DFT results

the gas-phase dissociative electron attachment e⁻ + Y(vinyl)Cl2 → YCl2 + C2H3⁻ | PBE0-D3(BJ)//ωB97X-D3(BJ) (remark: not checked against measurements) | minimum energy thermochemically required for the reaction at 0 K: 2.88 eV
gas-phase dissociative electron attachment e⁻ + WO2(OiPr)2 → WO2(OiPr) + OiPr⁻ | B2GP-PLYP-D3(BJ)//ωB97X-D3(BJ) (remark: not checked against measurements) | minimum energy thermochemically required for the reaction at 0 K: 3.17 eV
gas-phase ion-pair dissociation e⁻ + GeH2(PH3) → GeH(PH3)⁺ + H⁻ + e⁻ | B2GP-PLYP-D3(BJ)//ωB97X-D3(BJ) (remark: not checked against measurements) | minimum energy thermochemically required for the reaction at 0 K: 9.03 eV
the gas-phase dissociative electron attachment e⁻ + TaO2H → TaO2 + H⁻ | CCSD(T)//ωB97X-D3(BJ) (remark: not checked against measurements) | minimum energy thermochemically required for the reaction at 0 K: 2.30 eV
gas-phase dissociative ionization e⁻ + Ti(CF3)(OMe)3 → Ti(OMe)3⁺ + CF3 + 2 e⁻ | r2SCAN-D4//ωB97X-D3(BJ) (remark: not checked against measurements) | minimum energy thermochemically required for the reaction at 0 K: 9.06 eV
RuBr2(CO)3⁺ + CO + 2e⁻ channel in electron ionization of gas-phase RuBr2(CO)4 | ωB97M-V//ωB97X-D3(BJ) (remark: not checked against measurements) | minimum energy thermochemically required for the reaction at 0 K: 10.09 eV
the gas-phase dissociative ionization e⁻ + Pd(CO)2 → Pd(CO)⁺ + CO + 2 e⁻ | CCSD(T)//ωB97X-D3(BJ) (remark: not checked against measurements) | minimum energy thermochemically required for the reaction at 0 K: 10.00 eV
gas-phase dissociative ionization e⁻ + Si(O)Me → SiO + CH3⁺ + 2 e⁻ | PBE0-D3(BJ)//ωB97X-D3(BJ) (remark: not checked against measurements) | minimum energy thermochemically required for the reaction at 0 K: 11.13 eV
gas-phase negative ion formation via e⁻ + SiH2(OSiH3) → SiH(OSiH3) + H⁻ | r2SCAN-D4//ωB97X-D3(BJ) (remark: not checked against measurements) | minimum energy thermochemically required for the reaction at 0 K: 2.01 eV
gas-phase negative ion formation via e⁻ + AsCl3 → AsCl2 + Cl⁻ | CCSD(T)//ωB97X-D3(BJ) (remark: not checked against measurements) | minimum energy thermochemically required for the reaction at 0 K: -0.40 eV
fragmentation of an isolated FeH(CO)3 molecule into FeH(CO)2⁻ and CO upon electron attachment | B2GP-PLYP-D3(BJ)//ωB97X-D3(BJ) (remark: not checked against measurements; the double hybrid and the other functionals disagree) | minimum energy thermochemically required for the reaction at 0 K: 0.89 eV
gas-phase negative ion formation via e⁻ + ZrCl2 → ZrCl + Cl⁻ | CCSD(T)//ωB97X-D3(BJ) (remark: not checked against measurements; a ground state's spin is unsure) | minimum energy thermochemically required for the reaction at 0 K: 1.92 eV
gas-phase ion-pair formation e⁻ + Si(OH)2(OMe) → Si(OH)2⁺ + OCH3⁻ + e⁻ | B2GP-PLYP-D3(BJ)//ωB97X-D3(BJ) (remark: not checked against measurements) | minimum energy thermochemically required for the reaction at 0 K: 10.38 eV
gas-phase dissociative electron attachment e⁻ + Si(nBu)Cl3 → Si(nBu)Cl2⁻ + Cl | r2SCAN-D4//ωB97X-D3(BJ) (remark: not checked against measurements) | minimum energy thermochemically required for the reaction at 0 K: 2.67 eV
gas-phase ion-pair formation e⁻ + NiPr → iPr⁻ + N⁺ + e⁻, parent molecule: isopropylnitrene | r2SCAN-D4//ωB97X-D3(BJ) (remark: not checked against measurements) | minimum energy thermochemically required for the reaction at 0 K: 18.23 eV
gas-phase ion-pair formation e⁻ + VO(OiPr) → V(OiPr)⁺ + O⁻ + e⁻ | B2GP-PLYP-D3(BJ)//ωB97X-D3(BJ) (remark: not checked against measurements) | minimum energy thermochemically required for the reaction at 0 K: 11.52 eV
gas-phase negative ion formation via e⁻ + PFBr → PF + Br⁻ | PBE0-D3(BJ)//ωB97X-D3(BJ) (remark: not checked against measurements) | minimum energy thermochemically required for the reaction at 0 K: -0.32 eV
dissociative electron attachment to gas-phase CI producing C⁻ and I | CCSD(T)//ωB97X-D3(BJ) (remark: not checked against measurements) | minimum energy thermochemically required for the reaction at 0 K: 1.40 eV
gas-phase negative ion formation via e⁻ + MoCl2Br2 → MoClBr2 + Cl⁻ | PBE0-D3(BJ)//ωB97X-D3(BJ) (remark: not checked against measurements) | minimum energy thermochemically required for the reaction at 0 K: -0.06 eV
the gas-phase dissociative ionization e⁻ + TiF(NH2) → TiF + NH2⁺ + 2 e⁻ | CCSD(T)//ωB97X-D3(BJ) (remark: not checked against measurements) | minimum energy thermochemically required for the reaction at 0 K: 15.32 eV
gas-phase dissociative electron attachment e⁻ + ScCl2(NEtMe) → ScCl(NEtMe) + Cl⁻ | B2GP-PLYP-D3(BJ)//ωB97X-D3(BJ) (remark: not checked against measurements) | minimum energy thermochemically required for the reaction at 0 K: 1.90 eV
gas-phase dissociative ionization e⁻ + ZnMe(OiPr) → ZnMe⁺ + OiPr + 2 e⁻ | PBE0-D3(BJ)//ωB97X-D3(BJ) (remark: not checked against measurements) | minimum energy thermochemically required for the reaction at 0 K: 10.92 eV
process BHF(g) + e⁻ → BF(g) + H⁺(g) + 2e⁻ | PBE0-D3(BJ)//ωB97X-D3(BJ) (remark: not checked against measurements) | minimum energy thermochemically required for the reaction at 0 K: 15.87 eV
electron-impact ion-pair formation from gas-phase CF2=CH giving C2HF⁺ and F⁻, parent molecule: 2,2-difluorovinyl radical | ωB97M-V//ωB97X-D3(BJ) (remark: not checked against measurements) | minimum energy thermochemically required for the reaction at 0 K: 10.37 eV
the gas-phase ion-pair formation e⁻ + MoCp(CO)3 → MoCp(CO)2⁻ + CO⁺ + e⁻ | r2SCAN-D4//ωB97X-D3(BJ) (remark: not checked against measurements) | minimum energy thermochemically required for the reaction at 0 K: 14.48 eV
the gas-phase dissociative ionization e⁻ + ZnHMe → ZnMe⁺ + H + 2 e⁻ | PBE0-D3(BJ)//ωB97X-D3(BJ) (remark: not checked against measurements) | minimum energy thermochemically required for the reaction at 0 K: 10.53 eV
gas-phase dissociative ionization e⁻ + SiMe3(SMe) → SiMe3 + SMe⁺ + 2 e⁻ | PBE0-D3(BJ)//ωB97X-D3(BJ) (remark: not checked against measurements) | minimum energy thermochemically required for the reaction at 0 K: 12.85 eV
the gas-phase dissociative electron attachment e⁻ + ZnF(OH) → ZnF⁻ + OH | CCSD(T)//ωB97X-D3(BJ) (remark: not checked against measurements) | minimum energy thermochemically required for the reaction at 0 K: 2.32 eV
the gas-phase dissociative ionization e⁻ + CHF=CH → C2H2 + F⁺ + 2 e⁻, parent molecule: 2-fluorovinyl radical | B2GP-PLYP-D3(BJ)//ωB97X-D3(BJ) (remark: not checked against measurements) | minimum energy thermochemically required for the reaction at 0 K: 19.22 eV
gas-phase ion-pair formation e⁻ + ZnMe(OMe) → ZnMe⁺ + OCH3⁻ + e⁻ | ωB97M-V//ωB97X-D3(BJ) (remark: not checked against measurements) | minimum energy thermochemically required for the reaction at 0 K: 9.46 eV
the gas-phase dissociative electron attachment e⁻ + InMe(SiMe3) → InMe⁻ + SiMe3 | r2SCAN-D4//ωB97X-D3(BJ) (remark: not checked against measurements) | minimum energy thermochemically required for the reaction at 0 K: 0.79 eV
gas-phase dissociative ionization e⁻ + GaMe2(dmae) → GaMe2⁺ + dmae + 2 e⁻, dmae: 2-dimethylaminoethoxo | r2SCAN-D4//ωB97X-D3(BJ) (remark: not checked against measurements) | minimum energy thermochemically required for the reaction at 0 K: 10.33 eV